First-principles data

Formula, Symmetry, System, Functional, Remark, Result
CsCl-type nickel monoaluminide, -, +2.4% strain applied along the [001] axis, GGA-PBE, without LO-TO splitting, highest Γ-point phonon frequency 297 cm-1
PtPd2NiSi4, "Pm, monoclinic", +0.75% strain applied along the [010] axis, GGA-PBE, -, unit cell dimension a 5.507 angstrom; unit-cell parameter b 3.529 angstrom; c-axis lattice parameter 5.961 angstrom; calculated density 8.298 g cm⁻³; average nearest-neighbor distance 2.395 angstrom; distance from silicon to the closest atom in its first coordination shell 2.362 angstrom